Crystal	System	Theory	Electron affinity (EA) [eV]
chalcopyrite MgSiAs2	(110) slab, 6.3 Å thin film	revPBE+D3(BJ)	4.37